thallium cadmium fluoride Tl2Cd3F8 (C2/m) by DFT (r2SCAN) -> shortest Cd–F bond length 2.21 Å, shortest Tl–F bond length 2.63 Å
Ta5Mo2 intermetallic (P-1) by DFT (r2SCAN) -> N(EF) 0.97 per eV per atom